formula & case & method & result \\
\hline
transition state of the gas-phase ligand exchange AlF3 + Si(CH3)3(N(CH3)2) → Al(N(CH3)2)F2 + SiF(CH3)3 & on the S = 0 spin surface & ωB97X-D3(BJ) & distance between the Al and F atoms of the bond being broken 1.81 angstrom; order of the breaking aluminum-fluorine bond from Mayer analysis 0.60; distance between the Si and N atoms of the bond being broken 2.36 angstrom; order of the breaking silicon-nitrogen bond from Mayer analysis 0.37; Al···N separation in the nascent bond 1.84 angstrom; MBO of the forming Al–N bond 0.84 \\
product adduct in the gas-phase ligand-exchange reaction of MoF$_5$ with AlH(CH$_3$)$_2$ to give MoHF$_4$ and Al(CH$_3$)$_2$F & multiplicity: doublet & ωB97X-V & Al–F separation for the bond created by the reaction 1.82 angstrom; Al-F Mayer bond order (bond formed by the reaction) 0.57 \\